DFT results

At the rev-vdW-DF2 level, a single F atom adsorbed on a free-standing buckled antimonene monolayer (remark: not checked against measurements) shows a binding energy of the free neutral atom to the sheet (positive if bound) of 3.44 eV.
According to PBEsol + Boltzmann transport with a constant relaxation time, YAu2Si2 (I4/mmm) (DFT-r2SCAN optimised crystal structure) (remark: the same calculation in r2SCAN missed its lab check on Hall coefficients for a constant mean free path) has a weak-field ordinary Hall coefficient at 295 K with the magnetic field along the a axis of 1.97 ×10⁻¹⁰ m³/C, a weak-field ordinary Hall constant at 295 K for a c-axis field (positive if hole-like) of 1.19 ×10⁻¹⁰ m³/C and an ordinary Hall coefficient R0 in the weak-field limit at 295 K, averaged over directions (negative for electron-like carriers) of 1.71 ×10⁻¹⁰ m³/C.
At the r2SCAN level, an H atom (of a hydroxyl; nearest O at 1.001 and 1.62 Å; its O has Ga at 1.93 Å (which has 5 O), In at 2.19 Å (6 O)) at interstitial H (charge -1; as a hydroxyl; nearest metals Ga at 2.3 Å, In at 2.5 Å, In at 2.7 Å, In at 2.9 Å and Zn at 3.2 Å) in amorphous In-Ga-Zn-O (In:Ga:Zn = 2:2:1) (remark: such values missed their lab check, which had only other elements; a learned potential made the glass; metals trap two of the electrons, and in HSE06 such forms are almost never as stable as charge +1) shows a NQCC C_Q for ²H of 0.185 MHz and an electric-field-gradient (EFG) asymmetry η of 0.11.
According to r2SCAN, near-interfacial V_O in an amorphous ZrO2/SiO2 bilayer, both layers amorphous (1.2 Å into the amorphous ZrO2 from interface 1, total charge 0, reaction: the O vacancy + H2 → 2 H on its cations) (remark: one path at one site in one model; the bonds that change differ from those named; the H2 is bound to the site; may include a change elsewhere in the stack; only H's modes are counted; not checked against measurements) has a ΔZPE of the forward barrier for H of -0.037 eV, a ΔZPE of the forward barrier for D of -0.026 eV, a ZPE(transition state) − ZPE(final state) for hydrogen of -0.027 eV, a zero-point shift of the backward barrier, ²H of -0.019 eV, a ΔE_ZPE (reaction, H) of -0.010 eV and a ZPE correction to the reaction energy (D) of -0.007 eV.
At the RPBE//r²SCAN+rVV10 level, the etch step (*O)2SiF2 + HF(g) → (*O)SiF3 + *OH (HF breaking the Si-O back bond) on α-quartz SiO2(0001) with 9.7 geminal silanols per nm² (1.44 nm² cell) (remark: r2SCAN+rVV10 missed its lab check on barriers; a higher saddle may lie on the way) shows an energy barrier from the adsorbed state of 1.62 eV, a relative energy of the transition state, with the separated reactants as zero of 1.26 eV and an Eb,rev of 0.98 eV.
At the rev-vdW-DF2 level, the process 1/4 Nb4Cl16F4 (solid) → NbCl4F (gas) (molecular solid, P-1, 1 f.u. per primitive cell) (remark: this method missed its lab check on differences between like compounds; this functional's sublimation energies depend on the pseudopotentials) shows a static sublimation energy without vibrational contributions of 91.0 kJ mol⁻¹ and an enthalpy change on sublimation at 298 K of 86.5 kJ mol⁻¹.
According to HSE06, Ta in an interstitial position in monoclinic HfO2 (P2_1/c) (net spin moment: 0 μB for charge +3, 1 μB for charge +2) (remark: the spin is unsure; a lower electronic state was found; the host also self-traps holes; such barriers missed their lab check, and real ones can be far lower) has a height of the crossing point above the initial-state minimum in the configuration coordinate diagram, hole capture at q = +2 of 2.13 eV and a Marcus barrier for hole capture in charge state +2 of 1.61 eV.
According to PBEsol, anion-substituted WZ ZnO ([S] = 2.08% of anions) (fully relaxed Zn48O47S supercell) (remark: not checked against measurements) has a lattice parameter a of 3.240 Å and a c-axis lattice parameter of 5.233 Å.
According to r²SCAN-D4//ωB97X-D3(BJ), the gas-phase ion-pair formation e⁻ + BCl(AsH3) → B(AsH3)⁺ + Cl⁻ + e⁻ (remark: not checked against measurements; the neutral has a lower form) has a 0 K thermochemical limit for the reaction of 8.34 eV.
At the transition-state theory on r²SCAN+rVV10 level, Hf(NO3)4 adsorbed on TiN(111) covered by a complete O layer continuing the N sublattice, with H on one third of the O atoms (supercell area 0.93 nm², p_gas = 10 Pa) (remark: not checked against measurements; includes a rearrangement of the surface) shows a log10(equilibrium coverage) of the molecularly adsorbed species at 250 °C, as a fraction of sites and with reactions neglected of 0.0.
According to r2SCAN, an O atom (bonded to 2 In and 2 Ga; 3.30 Å from the defect) at an O vacancy holding one H (charge -1; as H on metal; the missing O was bonded to 2 In and 1 Zn; nearest metals In at 1.9 Å, In at 2.0 Å, In at 2.6 Å, Ga at 3.2 Å and Ga at 3.3 Å) in InGaZnO4 (amorphous, quench rate = 270 K/ps) (remark: not checked against measurements; a learned potential made the glass; metals trap two of the electrons, and in HSE06 such forms are almost never as stable as charge +1; includes a lasting rearrangement of the glass; without the cell's charged background, about 0.2 eV higher per unit of positive charge; with the core hole its sign may differ) has a ΔEB(O 1s, initial state) with respect to the pristine-film O average of 0.30 eV and an O 1s binding energy shift in the initial-state approximation, relative to the same atom without the defect of -0.15 eV.
According to optB88-vdW//rev-vdW-DF2, V8O (P4_2/mnm) (remark: not checked against measurements; open d shells are described poorly without a U) has a harmonic formation enthalpy at 298 K relative to solid V and gaseous O2 at 1 bar of -0.530 eV per atom.